First-principles data

According to transition-state theory on r2SCAN+rVV10, Pd_1 on Cu(110) (remark: this method missed its lab check on barriers; the prefactor is assumed, and may be tenfold off) has an adatom-surface atom exchange rate per path at 25 °C of 320000 s⁻¹, an adatom-surface atom exchange rate per path at 100 °C of 7.4e+06 s⁻¹, an adatom-surface atom exchange rate per path at 250 °C of 2.7e+08 s⁻¹ and an adatom-surface atom exchange rate per path at 400 °C of 2e+09 s⁻¹.